Formula; Case; Theory; Remark; Result
amorphous ternary oxide containing indium and zinc in a mole ratio of 1 to 3; "In atom (bonded to 5 O; to 6 O without the defect; 2.91 Å from the defect) at interstitial H (charge +1; as a hydroxyl; nearest metals Zn at 2.3 Å, In at 2.5 Å, Zn at 2.7 Å, Zn at 2.7 Å and Zn at 2.8 Å)"; LAK on r2SCAN geometries; "such values missed their lab check, which had only other elements; a learned potential made the glass; includes a lasting rearrangement of the glass"; quadrupole coupling C_Q of ¹¹⁵In 281 MHz
InGaZnO4 (amorphous, low density, 5.53 g/cm³); "In atom (bonded to 4 O and 1 H; to 5 O without the defect; 2.18 Å from the defect) at an O vacancy holding one H (charge +1; as H on metal; the missing O was bonded to 1 In and 2 Ga; nearest metals Ga at 1.8 Å, Ga at 1.8 Å, In at 2.2 Å, Zn at 3.4 Å and In at 3.4 Å)"; r2SCAN; "such values missed their lab check, which had only other elements; a learned potential made the glass"; "quadrupole coupling C_Q of ¹¹⁵In 383 MHz; field-gradient asymmetry η 0.84"